## Au5HCl4 in No. 139
rVV10 results
enthalpy of formation: -0.04 eV atom⁻¹

## Pt4GeSi3 in No. 4
SCAN results
remark: doubtful: it includes the strain energy of another functional's geometry
enthalpy of formation: -0.76 eV atom⁻¹

## CSi4 in No. 166
DFT (PBE) results
enthalpy of formation: 0.29 eV atom⁻¹

## GeSi2 in Cm
DFT (LDA) results
enthalpy of formation: 0.01 eV atom⁻¹